[r²SCAN on HSE06 geometries] cubic diamond (C), pair made of a substitutional Be atom and a substitutional Be atom, charge 0, spin 1, about C3v symmetry, nucleus: C with 3 C at 1.51 to 1.52 Å and 1 Be at 1.77 Å, with the most spin, mean of 3 alike: site spin magnetisation (Voronoi-cell integration) = 0.259 electrons
[ωB97M-V/C-PCM//B3LYP-D4] silicon oxidation by aqueous H₂O₂ in the cluster approximation (Si-Si bond of Si(SiH₃)(OH)₂-SiH₃), multistep oxidation in 1 M etchant with 6 extra explicit solvent waters (remark: this method missed its lab check; the change with temperature is unreliable): log10 of the pseudo-first-order Eyring rate constant per bond in s⁻¹ at 80 °C and 1 mol/L etchant = -2.3
[r²SCAN] amorphous In-Ga mixed oxide with a molar In-to-Ga ratio of 1:5, O atom (neighbours Ga at 1.85 Å (which has 4 O), Ga at 1.87 Å (4 O), In at 2.19 Å (6 O)), defect-free, melt-quenched sample 5 (remark: not checked against measurements; a learned potential made the glass): O 1s binding energy shift without final-state effects, relative to the O average in the defect-free film = 0.14 eV
[ωB97M-V/SMD//B3LYP-D4] Nb–N bond cleavage in NbO(OH)₂-NHNbO(OH)₂ (a cluster model of the oxidized niobium nitride surface) by F⁻ in aqueous solution, 3 extra explicit H2O, [etchant] = 1 M, incoming ligand coordinates to the metal first (remark: this method missed its lab check; the metal has fewer neighbors than in many solids, so may react far more easily than its film; the metal may hold too few waters; ωB97M-V's barriers on metals are below measured ones; forms with a further bridge, which can be much lower, were left out): implicit solvation term in ΔG‡ (25 °C) = -31.2 kJ mol⁻¹, ΔZPVE term in ΔG‡ (25 °C) = -9.1 kJ mol⁻¹, thermal enthalpy contribution to the Gibbs free energy of activation at 25 °C = 1.9 kJ mol⁻¹, −TΔ‡S (25 °C) = -3.8 kJ mol⁻¹